Computed values

[DFT (r2SCAN)] Zn2PdIr2MgY3 (Amm2): V/N = 19.6 Å3/atom